BaRh2B2 in Fddd, (101) surface
functional: r2SCAN
E_vac − E_F: 3.23 eV

tetragonal KRu2P2 in I4/mmm, (001) facet
functional: PBE
E_vac − E_F: 1.32 eV

TaTc in Pm-3m, (211) surface
functional: r²SCAN+rVV10
E_vac − E_F: 4.00 eV

tetragonal AcRu2Si2 in I4/mmm, (001) facet
functional: PBE
E_vac − E_F: 1.86 eV

trigonal SrAl2Si2 in P-3m1, (10-11) facet
functional: r2SCAN
E_vac − E_F: 3.46 eV

rock-salt ZrC, (100) facet
functional: r²SCAN+rVV10
E_vac − E_F: 4.17 eV
expt.: ZrC (Fm-3m): work function = 3.8 eV

Zr2InN in P63/mmc, (10-10) surface
functional: r²SCAN+rVV10
E_vac − E_F: 3.96 eV

Pd2ZrSn in Fm-3m, (111) surface
functional: r2SCAN
E_vac − E_F: 4.70 eV

hexagonal Li4PtIn in P6/mmm, (11-20) facet
functional: r2SCAN
E_vac − E_F: 3.51 eV

TlHf2ZrS6 in P-62m, (0001) surface
functional: r2SCAN
E_vac − E_F: 5.14 eV

orthorhombic HfTiZnN in Cmcm, (001) facet
functional: r2SCAN
E_vac − E_F: 3.76 eV

orthorhombic CaTh3Ni4 in Pmmn, (001) facet, without spin polarization
functional: r²SCAN+rVV10
E_vac − E_F: 2.82 eV

cubic SrAc3 in Pm-3m, (110) facet
functional: PBE
E_vac − E_F: 2.83 eV

tetragonal SrPt2Sb2 in P4/nmm, (100) facet
functional: r2SCAN
E_vac − E_F: 3.98 eV

trigonal CeZrRe4 in P-3m1, (0001) facet
functional: PBE
E_vac − E_F: 2.53 eV

hexagonal AcGaGe in P6_3/mmc, (11-20) facet
functional: r2SCAN
E_vac − E_F: 3.51 eV

orthorhombic CsNiRu2As3 in Immm, (001) facet, without spin polarization
functional: r²SCAN+rVV10
E_vac − E_F: 1.81 eV

cubic WGa4 in Im-3m, (110) facet
functional: r2SCAN
E_vac − E_F: 4.57 eV

tetragonal BaNi2As2 in P4/mmm, (001) facet
functional: r2SCAN
E_vac − E_F: 1.50 eV

tetragonal Mg2Ni5CuB in P4/mmm, (101) facet, without spin polarization
functional: r2SCAN
E_vac − E_F: 4.76 eV

cubic Y2RuPd in Fm-3m, (331) facet
functional: r2SCAN
E_vac − E_F: 3.38 eV

hexagonal AcPdP in P6_3/mmc, (10-12) facet
functional: r2SCAN
E_vac − E_F: 2.88 eV

NbPt2 in Immm, (110) surface
functional: PBE
E_vac − E_F: 4.85 eV

cubic LaPt3 in Pm-3m, (221) facet
functional: r2SCAN
E_vac − E_F: 3.89 eV